At the r²SCAN level, kieserite (MgSO4·H2O) (calculated at 300 K) shows a median mean free path of heat carriers of 16 nm and a median lifetime of heat-carrying phonons of 5.3 ps.